Simulation summary

r2SCAN+rVV10 run on Sc3SiS2 in Immm finished: elongation of the equilibrium crystal shape = 1.02, flatness of the Wulff construction = 1.008, mean surface energy of the equilibrium morphology = 0.92 J m-2, energy of formation of a 5 nm nanocrystal = -1.575 eV per atom, sphericity of the Wulff shape = 0.82